Relaxed structures from a DFT study of interstitial Ag near the interface of amorphous Al2O3 on amorphous InGaZn4O7

They can include metastable forms and reference structures, such as a clean host or a free molecule. Learned potentials proposed many of the starting structures, and made any amorphous part.

A periodic cell (AgAl52Ga11In11O155Zn44, charge +1), relaxed in r2SCAN:
274
Lattice="11 0 0 0 11 0 0 0 25.5228" pbc="T T T"
O 2.189 0.323 -0.002
Al 3.632 1.353 0.043
Zn 3.576 4.389 0.057
Zn 0.559 1.325 0.194
O 5.528 3.895 0.174
O 8.567 7.749 0.181
Al 10.69 4.574 0.36
Zn 2.264 6.96 0.376
Zn 10.521 7.899 0.448
Zn 5.095 8.64 0.396
Ga 6.653 0.5 0.52
O 7.011 9.73 0.594
In 7.566 5.813 0.672
O 3.213 8.839 0.796
Zn 8.62 2.318 1.412
O 2.994 5.594 1.448
O 6.014 7.198 1.437
O 3.961 1.884 1.697
O 10.422 1.562 1.82
O 6.881 1.37 2.123
O 7.759 3.984 2.068
O 0.873 7.604 2.096
In 7.748 8.445 2.131
O 10.848 4.47 2.15
In 5.705 3.195 2.273
Zn 4.466 6.514 2.383
Zn 1.35 5.698 2.576
O 8.694 6.595 2.568
Zn 2.368 8.891 2.623
Zn 10.687 10.892 2.752
Ga 3.051 0.958 3.028
O 9.542 9.351 2.964
O 1.662 10.684 3.011
Zn 0.328 2.772 3.167
O 4.879 4.876 3.324
Zn 10.491 7.675 3.527
In 8.943 4.816 3.639
O 3.797 7.904 3.618
O 6.959 9.585 3.663
Zn 6.318 0.612 3.837
O 2.158 2.429 3.792
O 4.399 10.973 3.791
O 5.466 2.498 4.382
O 1.946 5.466 4.441
Zn 5.256 8.965 4.424
In 3.424 3.846 4.649
Ga 8.658 10.019 4.612
O 10.196 3.369 4.709
O 10.284 0.179 4.767
Zn 5.745 5.767 4.829
O 0.95 8.403 4.843
O 9.956 6.327 5.035
Zn 2.618 7.285 5.069
Zn 1.066 10.365 5.062
O 7.566 5.02 5.274
O 7.668 0.441 5.354
O 6.375 7.402 5.552
Zn 4.305 0.571 5.654
In 0.372 4.837 5.743
O 8.94 8.664 5.839
Zn 9.429 1.593 5.887
Ga 8.149 6.871 5.904
O 2.434 0.259 6.111
O 4.642 4.673 6.078
In 6.448 3.252 6.159
O 5.014 9.766 6.19
O 1.824 3.573 6.63
In 10.797 7.993 6.592
O 3.284 7.699 6.825
Zn 6.624 10.794 6.885
O 5.406 1.469 7.016
Zn 1.506 1.642 6.981
O 8.202 2.487 7.124
Zn 5.376 8.146 7.217
Zn 2.888 9.615 7.271
O 0.575 6.179 7.42
O 10.697 1.485 7.564
O 0.856 9.437 7.577
O 8.719 6.862 7.732
Zn 4.666 5.126 7.956
O 6.223 4.026 8.199
Zn 2.335 6.82 8.223
O 6.74 9.597 8.394
Zn 4.226 1.261 8.531
Zn 9.696 2.873 8.521
Ga 1.953 3.831 8.484
O 5.615 6.746 8.506
Zn 0.019 10.841 8.583
Zn 6.991 2.343 8.752
Zn 7.299 5.608 8.788
O 3.846 10.363 8.823
O 2.534 2.118 8.871
Zn 10.22 5.731 8.908
O 3.095 5.115 9.095
In 8.343 8.493 9.121
O 8.775 4.47 9.33
O 0.375 4.01 9.381
O 9.492 10.14 9.655
O 5.673 1.413 9.91
O 2.397 7.67 9.905
Zn 5.682 10.283 9.998
O 8.539 2.048 10.059
O 1.089 0.014 10.234
O 10.406 7.153 10.224
O 7.542 7.076 10.423
Zn 5.593 7.279 10.36
In 2.746 9.684 10.474
Ga 8.526 0.366 10.776
In 2.127 1.704 10.968
Ga 1.032 7.252 11.036
Ga 8.394 3.689 11.083
Zn 3.413 5.055 11.131
O 4.699 8.864 11.059
Zn 0.373 4.377 11.332
O 7.141 10.354 11.31
Ga 5.393 2.486 11.37
O 6.575 3.927 11.362
Zn 10.739 9.964 11.383
O 3.676 3.165 11.478
Zn 8.974 6.951 11.746
O 3.438 0.267 11.782
O 9.587 4.934 11.815
O 4.847 6.143 11.871
O 1.656 5.75 12.041
O 1.202 8.819 11.995
O 0.694 2.653 12.148
O 9.718 0.401 12.168
Zn 3.949 7.85 12.408
O 9.418 8.661 12.628
Zn 6.419 5.316 12.774
O 8.452 2.667 12.894
Zn 7.758 9.629 12.996
O 5.596 1.627 13.1
Ga 10.16 1.948 13.094
Al 4.096 0.495 13.376
O 8.008 6.203 13.607
Zn 0.043 8.587 13.657
Zn 9.619 5.182 13.766
O 2.806 7.521 13.874
Al 1.838 5.981 14.014
Ga 7.104 2.356 14.109
Zn 1.547 2.662 14.139
Zn 4.306 3.205 14.106
O 2.735 4.415 14.23
O 0.12 6.664 14.185
O 6.604 8.424 14.184
O 3.164 1.619 14.269
O 4.256 9.946 14.325
O 0.155 1.233 14.409
O 10.595 3.74 14.411
O 6.186 4.046 14.354
Ag 5.022 6.937 14.489
O 7.208 10.791 14.568
O 1.238 9.641 14.822
Al 7.728 7.29 14.999
Al 2.848 8.95 14.963
Al 5.86 9.802 15.251
Al 0.348 10.994 15.551
O 7.83 1.935 15.784
O 1.709 5.947 15.926
O 9.204 7.732 15.894
O 9.696 10.382 15.941
Al 8.149 0.221 15.979
Al 0.067 6.74 16.026
Al 10.769 3.762 16.142
Al 5.938 4.691 16.108
O 4.335 5.644 16.075
O 4.599 3.227 16.178
Al 2.881 4.432 16.151
O 6.814 6.379 16.212
O 1.496 3.204 16.273
O 5.341 0.151 16.568
O 10.104 5.38 16.631
O 3.204 8.368 16.576
O 6.462 8.933 16.721
O 7.413 4.153 17.05
Al 9.78 8.972 17.009
O 0.882 0.502 17.069
Al 4.838 1.766 17.133
O 0.375 8.198 17.081
O 9.863 2.848 17.286
Al 3.545 6.448 17.514
Al 1.609 1.955 17.556
Al 7.967 2.5 17.568
Al 8.601 5.325 17.619
O 7.763 0.08 17.736
Al 6.459 7.467 17.818
Al 1.951 8.641 17.839
O 3.035 4.724 17.938
O 3.284 1.508 17.952
Al 6.115 10.261 18.002
O 6.164 2.331 18.223
O 5.075 6.518 18.455
O 7.814 6.594 18.574
O 2.452 7.2 18.66
O 9.476 9.435 18.689
O 2.247 10.024 18.848
O 1.107 2.918 18.948
Al 10.213 3.061 19.147
O 5.972 8.812 19.079
O 8.782 1.917 19.158
O 9.205 4.573 19.163
O 5.115 0.137 19.347
Al 8.959 0.154 19.275
Al 3.353 0.33 19.277
Al 2.506 4.162 19.51
Al 5.759 3.091 19.744
O 3.955 3.102 20.11
O 6.479 4.684 20.084
O 1.143 5.288 20.086
Al 5.215 5.918 20.121
Al 10.009 8.507 20.088
Al 8.196 5.622 20.198
O 0.736 8.405 20.156
O 10.69 0.252 20.271
Al 2.027 6.957 20.363
Al 1.198 10.136 20.437
O 9.337 7.001 20.493
O 3.582 5.577 20.649
Al 5.044 8.641 20.588
O 7.762 10.788 20.571
O 2.46 0.415 20.806
Al 6.121 0.344 20.903
O 10.553 3.021 20.976
O 3.313 8.335 20.997
O 5.916 2.07 21.172
O 5.871 7.16 21.206
Al 0.577 4.365 21.448
Al 10.758 1.419 21.696
O 9.54 9.192 21.669
O 5.3 9.979 21.679
Al 4.261 2.631 21.864
O 2.2 3.758 22.056
O 8.38 5.554 22.058
O 1.837 6.637 22.161
Al 9.037 7.301 22.22
Al 8.412 10.474 22.248
O 0.96 10.068 22.375
O 9.241 1.12 22.534
Al 3.295 5.335 22.528
Al 2.361 0.314 22.602
O 3.972 1.144 22.785
O 4.725 4.088 22.82
Al 2.98 8.071 22.772
O 6.841 0.32 22.997
O 1.079 1.609 22.96
O 10.795 4.814 22.986
O 7.637 7.954 23.017
Al 5.982 7.224 23.105
O 4.219 6.83 23.176
O 10.444 7.496 23.304
O 7.56 3.378 23.405
Al 8.965 4.574 23.363
Al 10.625 9.314 23.397
Al 5.074 10.558 23.406
O 3.264 9.844 23.508
Al 7.904 1.659 23.556
Al 0.825 6.355 23.682
Al 1.655 3.263 23.789
O 8.973 9.95 23.919
Al 6.049 4.22 24.008
O 2.287 5.091 24.105
O 5.759 8.868 24.113
O 6.546 5.883 24.22
O 1.942 7.867 24.246
Al 7.709 8.891 24.575
O 3.043 2.74 24.755
Al 2.128 9.571 25.032
O 5.058 0.41 25.096
O 0.41 3.159 25.121
O 9.079 4.722 25.145
O 0.305 9.547 25.111
O 8.022 1.473 25.281
O 0.35 6.142 25.448

A periodic cell (AgAl52Ga11In11O155Zn44, net moment 1 μB), relaxed in r2SCAN:
274
Lattice="11 0 0 0 11 0 0 0 25.5228" pbc="T T T"
Al 3.633 1.356 0.026
Zn 3.57 4.39 0.061
Zn 0.561 1.33 0.203
O 5.519 3.888 0.165
O 8.568 7.75 0.176
Al 10.687 4.572 0.358
Zn 2.241 6.977 0.405
Zn 5.091 8.636 0.401
Ga 6.647 0.495 0.524
Zn 10.514 7.894 0.469
O 7.012 9.726 0.595
In 7.562 5.804 0.683
O 3.21 8.852 0.794
Zn 8.614 2.307 1.422
O 2.99 5.594 1.444
O 6.003 7.199 1.431
O 3.957 1.877 1.681
O 10.415 1.548 1.807
O 6.875 1.361 2.124
O 7.744 3.97 2.058
O 10.85 4.459 2.142
O 0.88 7.595 2.092
In 7.744 8.434 2.139
In 5.694 3.188 2.283
Zn 4.466 6.502 2.392
O 8.665 6.566 2.54
Zn 1.353 5.676 2.59
Zn 2.377 8.889 2.634
Zn 10.678 10.881 2.748
Ga 3.054 0.957 3.022
O 9.547 9.326 2.972
O 1.662 10.681 2.985
Zn 0.321 2.76 3.169
O 4.872 4.865 3.332
Zn 10.517 7.671 3.542
In 8.933 4.801 3.634
O 3.8 7.899 3.62
O 6.968 9.581 3.671
Zn 6.33 0.604 3.842
O 2.155 2.42 3.784
O 4.404 10.961 3.772
O 5.459 2.478 4.392
Zn 5.254 8.97 4.424
O 1.938 5.465 4.453
Ga 8.669 10.009 4.63
O 10.181 3.35 4.704
In 3.41 3.839 4.679
O 10.291 0.169 4.761
Zn 5.747 5.767 4.83
O 0.972 8.415 4.844
O 9.946 6.34 5.013
Zn 1.088 10.382 5.035
Zn 2.628 7.271 5.081
O 7.564 5.011 5.273
O 7.678 0.438 5.359
O 6.387 7.407 5.546
Zn 4.317 0.6 5.633
In 0.354 4.829 5.755
Zn 9.433 1.605 5.873
Ga 8.163 6.865 5.898
O 8.947 8.675 5.887
O 2.448 0.264 6.098
O 4.657 4.674 6.085
In 6.454 3.253 6.164
O 5.002 9.774 6.19
O 1.848 3.571 6.625
In 10.828 8.018 6.599
O 3.304 7.688 6.833
Zn 6.621 10.796 6.884
O 5.415 1.469 7.023
Zn 1.51 1.644 6.965
O 8.206 2.483 7.135
Zn 5.383 8.136 7.206
Zn 2.929 9.622 7.25
O 0.58 6.192 7.425
O 10.704 1.478 7.558
O 0.91 9.42 7.624
O 8.697 6.816 7.731
Zn 4.667 5.127 7.96
O 6.219 4.016 8.218
Zn 2.339 6.825 8.232
O 6.728 9.594 8.392
Zn 4.231 1.267 8.528
Zn 9.704 2.875 8.511
Ga 1.958 3.828 8.482
O 5.617 6.745 8.514
Zn 0.033 10.84 8.57
Zn 6.999 2.331 8.752
Zn 7.299 5.594 8.783
O 3.854 10.368 8.834
O 2.537 2.114 8.881
Zn 10.224 5.726 8.894
O 3.099 5.107 9.108
In 8.33 8.469 9.07
O 8.779 4.462 9.345
O 0.382 4.004 9.386
O 9.484 10.117 9.627
O 5.677 1.414 9.916
O 2.427 7.641 9.937
Zn 5.666 10.273 9.994
O 8.556 2.037 10.073
O 1.075 0.005 10.244
O 10.421 7.138 10.227
O 7.546 7.079 10.424
Zn 5.598 7.281 10.365
In 2.738 9.677 10.464
Ga 8.51 0.335 10.735
In 2.129 1.696 10.962
Ga 1.042 7.225 11.045
Ga 8.407 3.686 11.084
Zn 3.416 5.046 11.128
O 4.693 8.858 11.07
Zn 0.37 4.368 11.334
Zn 10.715 9.893 11.324
O 7.119 10.36 11.314
Ga 5.396 2.48 11.375
O 6.593 3.906 11.396
O 3.681 3.16 11.507
Zn 8.981 6.944 11.73
O 3.435 0.26 11.78
O 9.589 4.934 11.827
O 4.852 6.131 11.878
O 1.2 8.805 11.99
O 0.667 2.623 12.136
O 1.654 5.732 12.068
O 9.687 0.318 12.153
Zn 3.912 7.823 12.386
O 9.412 8.641 12.631
Zn 6.428 5.316 12.78
O 8.499 2.674 12.937
Ga 10.159 1.849 13.02
Zn 7.761 9.63 12.986
O 5.591 1.632 13.121
Al 4.076 0.506 13.377
O 8.012 6.197 13.627
Zn 0.047 8.61 13.651
Zn 9.62 5.181 13.772
O 2.803 7.524 13.886
Al 1.828 5.976 14.036
Ga 7.116 2.351 14.117
Zn 1.512 2.714 14.135
Zn 4.302 3.204 14.084
O 3.121 1.636 14.244
O 2.765 4.434 14.249
O 0.139 6.718 14.217
O 6.609 8.436 14.184
O 4.253 9.966 14.331
O 6.199 4.041 14.362
O 0.084 1.302 14.451
O 10.763 3.906 14.451
Ag 5.019 6.944 14.475
O 7.215 10.803 14.572
O 1.246 9.694 14.797
Al 7.73 7.303 15.001
Al 2.843 8.97 14.952
Al 5.858 9.813 15.244
Al 0.347 0.029 15.548
O 7.834 1.941 15.807
O 9.187 7.758 15.912
O 9.703 10.404 15.95
Al 8.149 0.227 15.99
O 1.728 5.952 15.959
Al 0.092 6.767 16.04
Al 5.951 4.707 16.099
O 4.351 5.654 16.085
O 4.6 3.232 16.176
Al 10.835 3.838 16.179
Al 2.922 4.419 16.16
O 6.814 6.397 16.215
O 1.535 3.209 16.303
O 5.349 0.169 16.569
O 3.198 8.395 16.569
O 10.131 5.436 16.693
O 6.419 8.935 16.72
O 7.427 4.181 17.044
Al 9.784 8.992 17.011
O 0.895 0.513 17.07
Al 4.851 1.779 17.14
O 0.386 8.235 17.073
O 9.886 2.905 17.279
Al 3.531 6.451 17.509
Al 1.626 1.96 17.569
Al 7.991 2.541 17.558
Al 8.61 5.35 17.633
O 7.763 0.043 17.741
Al 6.449 7.474 17.815
Al 1.96 8.664 17.835
O 3.299 1.513 17.964
O 3.056 4.725 17.954
Al 6.109 10.262 18.001
O 6.183 2.348 18.221
O 5.061 6.539 18.459
O 7.801 6.604 18.588
O 2.442 7.213 18.653
O 9.492 9.437 18.696
O 2.252 10.036 18.857
O 1.116 2.919 18.962
O 8.806 1.911 19.121
Al 10.222 3.074 19.142
O 5.98 8.82 19.087
O 9.187 4.572 19.176
Al 8.96 0.15 19.267
Al 3.362 0.338 19.29
O 5.124 0.147 19.352
Al 2.516 4.17 19.527
Al 5.763 3.093 19.745
O 3.962 3.097 20.117
O 6.472 4.689 20.084
O 1.137 5.298 20.078
Al 5.209 5.923 20.116
Al 10.015 8.508 20.093
Al 8.184 5.631 20.206
O 0.741 8.413 20.165
O 10.695 0.258 20.276
Al 2.024 6.966 20.359
Al 1.2 10.144 20.446
O 9.344 7 20.495
O 3.577 5.574 20.643
Al 5.05 8.639 20.588
O 7.773 10.798 20.572
O 2.466 0.415 20.817
Al 6.131 0.344 20.911
O 10.544 3.03 20.972
O 3.319 8.331 20.994
O 5.929 2.072 21.173
O 5.874 7.157 21.205
Al 0.568 4.377 21.443
Al 10.758 1.429 21.694
O 9.54 9.194 21.668
O 5.304 9.976 21.677
Al 4.277 2.627 21.867
O 2.19 3.768 22.041
O 8.37 5.561 22.06
O 1.838 6.641 22.156
Al 9.039 7.305 22.222
Al 8.419 10.479 22.25
O 0.959 10.073 22.384
O 9.242 1.127 22.536
Al 3.291 5.334 22.526
Al 2.361 0.318 22.614
O 3.979 1.141 22.785
O 4.725 4.09 22.813
Al 2.983 8.067 22.772
O 1.082 1.619 22.947
O 6.844 0.32 22.986
O 10.786 4.824 22.977
O 7.637 7.96 23.015
Al 5.985 7.223 23.107
O 4.221 6.825 23.168
O 10.448 7.498 23.299
O 7.556 3.379 23.398
Al 8.959 4.58 23.363
Al 10.627 9.313 23.408
Al 5.076 10.548 23.406
O 3.268 9.837 23.498
Al 7.902 1.661 23.558
Al 0.828 6.357 23.684
Al 1.654 3.268 23.781
O 8.974 9.953 23.919
Al 6.045 4.221 24.009
O 2.281 5.089 24.095
O 5.757 8.864 24.112
O 6.548 5.882 24.215
O 1.948 7.861 24.246
Al 7.711 8.891 24.58
O 3.046 2.745 24.738
Al 2.127 9.569 25.028
O 5.058 0.404 25.088
O 0.409 3.162 25.109
O 9.077 4.721 25.139
O 0.305 9.536 25.116
O 8.011 1.471 25.279
O 0.345 6.141 25.443
O 2.186 0.331 25.47

A periodic cell (AgAl52Ga11In11O155Zn44, net moment 1 μB), relaxed in r2SCAN:
274
Lattice="11 0 0 0 11 0 0 0 25.5228" pbc="T T T"
Al 3.618 1.338 0.021
Zn 3.535 4.363 0.054
Zn 0.551 1.317 0.212
O 5.488 3.862 0.169
O 8.558 7.737 0.18
Al 10.677 4.553 0.348
Zn 2.222 6.973 0.418
Zn 5.08 8.629 0.412
Ga 6.634 0.485 0.52
Zn 10.505 7.876 0.467
O 7.002 9.716 0.594
In 7.559 5.798 0.693
O 3.196 8.841 0.796
Zn 8.605 2.301 1.423
O 2.98 5.577 1.437
O 6.002 7.189 1.438
O 3.928 1.868 1.676
O 10.408 1.539 1.816
O 6.859 1.363 2.115
O 7.73 3.968 2.063
O 10.841 4.446 2.134
O 0.874 7.58 2.081
In 7.742 8.434 2.143
In 5.67 3.179 2.281
Zn 4.453 6.494 2.384
Zn 1.343 5.662 2.589
O 8.679 6.571 2.551
Zn 2.353 8.891 2.645
Zn 10.704 10.882 2.79
Ga 3.041 0.949 3.037
O 9.541 9.336 2.975
O 1.662 10.679 3.003
Zn 0.323 2.755 3.168
O 4.863 4.86 3.333
Zn 10.501 7.667 3.526
In 8.934 4.796 3.633
O 3.794 7.896 3.608
O 6.962 9.579 3.672
Zn 6.335 0.595 3.828
O 2.154 2.429 3.788
O 4.413 10.958 3.76
O 5.435 2.471 4.405
Zn 5.229 8.992 4.412
O 1.933 5.463 4.45
Ga 8.666 10.013 4.629
O 10.187 3.352 4.706
In 3.408 3.842 4.691
O 10.292 0.167 4.785
Zn 5.741 5.772 4.822
O 0.958 8.4 4.814
O 9.941 6.335 5.026
Zn 2.614 7.277 5.064
Zn 1.055 10.36 5.181
O 7.682 0.457 5.341
O 7.559 5.011 5.264
O 6.38 7.407 5.541
Zn 4.352 0.648 5.614
In 0.356 4.829 5.762
Zn 9.449 1.616 5.876
Ga 8.153 6.865 5.897
O 8.93 8.675 5.883
O 2.492 0.328 6.09
O 4.666 4.677 6.091
In 6.465 3.265 6.164
O 5.014 9.799 6.186
In 10.812 7.999 6.576
O 1.872 3.615 6.652
O 3.299 7.728 6.805
Zn 6.637 10.817 6.87
O 5.443 1.49 7.036
Zn 1.544 1.687 6.975
O 8.224 2.496 7.134
Zn 5.374 8.149 7.182
Zn 2.954 9.664 7.247
O 0.594 6.206 7.426
O 0.865 9.556 7.41
O 10.735 1.523 7.561
O 8.71 6.823 7.729
Zn 4.691 5.133 7.964
O 6.255 4.044 8.223
Zn 2.373 6.828 8.202
O 6.755 9.643 8.389
Zn 4.245 1.262 8.525
Zn 9.728 2.9 8.512
Ga 1.996 3.877 8.511
O 5.618 6.772 8.498
Zn 0.058 10.867 8.562
Zn 7.023 2.346 8.748
Zn 7.322 5.615 8.803
O 3.841 10.381 8.843
O 2.579 2.161 8.891
Zn 10.26 5.742 8.91
O 3.144 5.153 9.144
In 8.33 8.485 9.053
O 0.424 4.035 9.423
O 8.816 4.476 9.358
O 9.508 10.124 9.622
O 5.7 1.44 9.913
O 2.389 7.713 9.857
Zn 5.7 10.309 9.976
O 8.592 2.045 10.075
O 1.11 0.02 10.227
O 10.454 7.143 10.247
Zn 5.541 7.271 10.345
O 7.535 7.096 10.404
In 2.783 9.666 10.531
Ga 8.53 0.342 10.729
In 2.141 1.737 10.944
Ga 1.097 7.257 11.046
O 4.742 8.908 11.027
Ga 8.446 3.694 11.091
Zn 3.491 5.171 11.198
Zn 10.748 9.913 11.294
O 7.14 10.384 11.338
Ga 5.411 2.521 11.356
O 6.628 3.926 11.377
Zn 0.389 4.409 11.369
O 3.715 3.241 11.545
O 3.482 0.325 11.73
Zn 8.987 6.956 11.693
O 9.598 4.961 11.863
O 4.946 6.24 11.966
O 1.186 8.834 11.988
O 0.665 2.633 12.133
O 1.689 5.768 12.078
O 9.693 0.293 12.172
O 9.397 8.617 12.652
Zn 6.512 5.327 12.751
Zn 4.809 8.321 12.783
O 8.505 2.663 12.919
Ga 10.162 1.844 13.01
Zn 7.847 9.697 13.011
O 5.612 1.658 13.113
Al 4.086 0.589 13.331
O 8.006 6.246 13.644
Zn 0.028 8.615 13.653
Zn 9.666 5.314 13.809
O 2.897 7.622 13.823
Zn 4.294 3.241 14.023
Al 1.946 6.084 13.994
Ga 7.129 2.386 14.109
Zn 1.485 2.77 14.116
O 6.378 8.398 14.09
O 3.086 1.682 14.179
O 4.257 10.011 14.205
O 2.771 4.481 14.275
O 0.248 6.75 14.31
O 6.216 4.043 14.363
Ag 4.786 6.518 14.416
O 0.031 1.387 14.503
O 10.766 3.974 14.45
O 7.206 10.697 14.599
O 1.201 9.773 14.711
Al 2.796 9.051 14.862
Al 7.582 7.34 14.99
Al 5.779 9.807 15.259
Al 0.322 0.064 15.54
O 7.806 1.901 15.795
O 8.995 7.828 15.917
Al 8.125 0.187 15.997
O 9.701 10.421 15.957
O 4.58 3.155 16.123
Al 5.981 4.67 16.11
O 1.911 6.001 16.074
Al 0.289 6.719 16.119
Al 10.823 3.82 16.165
Al 2.954 4.338 16.195
O 4.376 5.532 16.242
O 6.702 6.387 16.178
O 1.521 3.205 16.312
O 5.322 0.144 16.549
O 3.183 8.67 16.496
O 10.205 5.463 16.718
O 6.335 8.885 16.689
O 7.479 4.186 17.011
O 0.379 8.248 17.039
Al 9.751 8.971 16.979
O 0.904 0.509 17.061
Al 4.837 1.746 17.133
O 9.868 2.917 17.272
Al 7.994 2.537 17.533
Al 1.619 1.952 17.587
Al 8.666 5.344 17.639
Al 3.479 6.28 17.615
O 7.727 10.983 17.736
Al 6.399 7.424 17.792
Al 1.99 8.72 17.768
O 3.293 1.5 17.977
O 3.032 4.59 18.036
Al 6.076 10.212 17.984
O 6.176 2.356 18.189
O 5.02 6.516 18.516
O 7.772 6.564 18.555
O 2.421 7.241 18.608
O 9.501 9.421 18.681
O 2.221 10.033 18.881
O 1.086 2.867 18.998
O 8.795 1.876 19.085
Al 10.206 3.045 19.15
O 5.974 8.785 19.077
O 9.187 4.556 19.184
O 5.117 0.126 19.335
Al 8.948 0.115 19.253
Al 3.348 0.324 19.303
Al 2.496 4.101 19.637
Al 5.762 3.055 19.739
O 6.462 4.651 20.087
O 1.105 5.301 20.062
Al 9.998 8.493 20.086
O 3.971 3.028 20.162
Al 8.158 5.613 20.198
Al 5.198 5.88 20.151
O 0.721 8.394 20.188
O 10.68 0.247 20.28
Al 1.987 6.973 20.336
O 9.306 6.991 20.479
Al 1.182 10.131 20.454
O 3.56 5.523 20.646
Al 5.045 8.595 20.578
O 7.774 10.768 20.567
O 2.462 0.394 20.833
Al 6.13 0.295 20.89
O 10.497 3.026 20.982
O 3.316 8.291 20.98
O 5.973 2.029 21.162
O 5.873 7.122 21.215
Al 0.501 4.401 21.432
Al 10.743 1.422 21.692
O 9.526 9.173 21.666
O 5.303 9.938 21.666
Al 4.349 2.567 21.886
O 2.124 3.782 21.994
O 8.349 5.547 22.051
O 1.821 6.627 22.144
Al 9.022 7.293 22.214
Al 8.415 10.462 22.251
O 0.946 10.058 22.392
O 9.231 1.111 22.538
Al 3.261 5.305 22.514
Al 2.354 0.297 22.622
O 3.994 1.099 22.787
O 4.712 4.054 22.815
Al 2.974 8.036 22.763
O 1.077 1.608 22.931
O 6.837 0.288 22.993
O 10.747 4.826 22.98
O 7.625 7.938 23.022
Al 5.973 7.198 23.116
O 4.209 6.789 23.159
O 10.434 7.482 23.292
O 7.532 3.361 23.401
Al 8.925 4.574 23.367
Al 10.618 9.293 23.409
Al 5.071 10.516 23.403
O 3.262 9.806 23.488
Al 7.889 1.642 23.557
Al 0.814 6.343 23.68
Al 1.635 3.246 23.754
O 8.968 9.934 23.92
Al 6.025 4.201 24.024
O 2.259 5.056 24.076
O 5.743 8.838 24.117
O 6.54 5.858 24.224
O 1.943 7.834 24.243
Al 7.701 8.876 24.581
O 3.032 2.72 24.712
Al 2.118 9.546 25.02
O 5.044 0.381 25.09
O 0.396 3.142 25.095
O 9.06 4.703 25.144
O 0.299 9.508 25.114
O 8.002 1.459 25.279
O 2.17 0.314 25.44
O 0.334 6.122 25.437
